DFT results

NiVO$_{4}$ in C2/m by Boltzmann equation in r²SCAN (remark: without scattering by electrons or spins) -> ratio of the lattice thermal conductivity in r2SCAN at 300 K in the best direction to that in the worst 1.85, lattice thermal conductivity in r2SCAN at 300 K in the worst direction 5.79 W/(m K), mean lattice thermal conductivity at 300 K by the Boltzmann equation in r2SCAN 8.83 W/(m K)
Cu2TeSe3 in Cc by hybrid DFT (HSE06) -> calculated band gap 1.11 eV